Within MACE-MPA-0 (machine-learned potential), HfN6Nb2Ru3 (space group No. 149) is found to have a volume per atom of 10.4 Å^3/atom. Cd2HgS4Zn (space group No. 25) was studied in HSE06 hybrid DFT, where its calculated VBM–CBM gap equals 1.73 eV. Within PET-MAD-S 1.6 (machine-learned potential), As2BeCs2K2 (space group No. 166) is found to have a volume per atom of 38.9 Å^3/atom. Within HSE06+D3, LaBrI2 (space group Cmcm) (+3% biaxial strain in the (010) plane) is found to have a calculated minimum direct band gap of 3.629 eV, a strain energy Es of 12.89 meV per atom and a mean in-plane stress (negative in compression) of 1.735 GPa. Within PET-OMat-S (machine-learned potential), N2NbTa3 (space group No. 156) is found to have a GH of 80.11 GPa, a VRH-averaged elastic modulus E of 216.7 GPa, a stiffness matrix element C11 of 358.5 GPa, a stiffness matrix element C12 of 157.3 GPa, a stiffness matrix element C13 of 196.2 GPa and a stiffness matrix element C33 of 398.8 GPa. Ga2NP (space group No. 123) was studied in GAM, where its density of states N(E) averaged over approximately EF ± 0.4 eV equals 0.433 states/eV per atom and its Γ-point frequency of the computational cell's topmost phonon branch equals 372.5 1/cm. IrMgTlZr (space group No. 216) was studied in DFT-LDA, where its average electron effective mass equals 1.07 m_0. AuInTe4 (space group No. 12) was studied in HSE06 hybrid DFT, where its Debye temperature from elastic constants equals 141.8 K. CaF6LiY (space group No. 143) was studied in DFT (PBEsol), where its formation energy from the elements equals -3.81 eV atom⁻¹. Within r2SCAN meta-GGA, KNaSe (space group No. 166) is found to have a formation energy from the elements of -0.83 eV atom⁻¹. Within HSE06 hybrid DFT, Pt2IBr3 (space group P1) (-1% biaxial strain in the (001) plane) is found to have a calculated VBM–CBM gap of 2.34 eV. Within MS-PBEl, Ca4MgS3Te2 (space group No. 44) is found to have a volume per atom of 26.6 Å^3/atom.